formula	method	distance to the closest Pt atom at the transition state for the easiest surface hop [Å]	vertical distance above the clean surface's outermost atom at the saddle of the minimum-barrier hop [Å]	QTAIM (Bader) charge at the saddle point of the lowest-barrier hop [e]	magnitude of the Hirshfeld atomic spin population N↑ − N↓ of the adatom at the easiest hop's saddle point [μB]
a single Mg adatom on Pt(100)	r²SCAN+rVV10	2.47	2.01	1.41	0.00